{"formula": "Ca4Ti3O10 member of the Ruddlesden-Popper homologous series", "case": "(001) film at 0% biaxial strain, space group P21/c", "xc": "DFT (LDA)", "remark": "not checked against measurements; the Ruddlesden-Popper cell can't hold tilts that may lower it", "strain energy relative to the stress-free cell [meV per formula unit]": 8.4, "mean in-plane stress (positive if tensile) [GPa]": 0.0}
{"formula": "α-cristobalite SiO2(101) with 4.9 single silanols per nm²", "case": "band of the antisymmetric N-C stretch of CH3 bonded to N (the higher in wavenumber of 2 such; one mode per cell) at the reacting site after the step O-H* + SiMe2(NMe2)2 → O-SiMe(NMe2)2* + CH4, 1.6 nm² cell", "xc": "rev-vdW-DF2", "remark": "the product may have lower forms", "mean length of the stretching bonds [Å]": 1.453}